Calculations on ordered GaSe0.375S0.625 in P3m1 with r2SCAN+D3(BJ) yield a theoretical widest gap near the Fermi level of 1.658 eV and a theoretical gap between filled and empty levels of 1.658 eV.
Calculations on the GaAl4N2As3(11-20) surface in R3m (5.5 Å film) with HSE06 hybrid DFT (remark: doubtful: it includes the strain energy of another functional's geometry) yield a surface energy of 0.49 J/m².
Calculations on Hf_Zr in Zr2AgS4 in I4_1/amd (1 in 8) with DFT (PBEsol) yield a substitution energy of 0.09 eV.
Calculations on Y4ScAlO9 in P2_1/c with r2SCAN meta-GGA yield an energy of formation of -3.71 eV per atom.
Calculations on Na3NpO4 in Fmmm with MS-B86bl yield a net spin moment of the cell of 8 μB and a largest spin moment on one atom of 2.177 μB.
Calculations on La2NiAu2 in C2/m with HSE06 hybrid DFT yield a theoretical band gap of 0.00 eV.
Calculations on a nanosheet of V2CS2 in P-3m1 (3 layers) with PBEsol+DMFT yield a largest lasting moment of a d shell in the paramagnet of 0.080 μB, a largest instantaneous moment of a d shell of 1.746 μB and a mass enhancement of the quasiparticles of 1.167.
Calculations on a neutral Se vacancy (next to 1 As) in a sheet of AsSe2 (30-atom cell) with r2SCAN meta-GGA (remark: doubtful: the result may have an error that comes from the set-up or the analysis) yield a mean outward shift of the defect site's first shell of neighbours of -0.246 Å.
Calculations on the In5N2P2Sb(100) surface in I-4m2 (7.8 Å film) with vdW-DF3-opt2 yield a work function of 4.37 eV.
Calculations on a neutral Ga-on-Sn antisite in In6GaSn2 in C2/m (27-atom cell, from the pure elements) with DFT (PBEsol) yield a defect formation energy of 0.15 eV.
With MS0, we obtain for the RbHgBr3(110) surface in C2/m (8.3 Å film) a theoretical smallest direct gap of 3.043 eV.
With optB88-vdW, we obtain for a nanosheet of ScGeBiTe4 in R3m (2 layers) (remark: doubtful) a work function of 6.02 eV.
With HISS, we obtain for the (010) surface of Au2Ag6Sb in Immm (17.4 Å film) a density of states within about 0.2 eV of the Fermi level of 0.255 states/eV per atom.
Calculations on a neutral Te-on-Sb antisite in Ge4Sb2Te7 in R-3m (52-atom cell) with DFT-LDA yield a theoretical gap between filled and empty levels of 0.000 eV.
Calculations on MgIn2Te4 in Ama2 with sX-LDA yield a theoretical band gap of 0.93 eV.
Calculations on CaMnF6 in Fm-3m with r2SCAN meta-GGA yield a largest spin moment on one atom of 2.755 μB.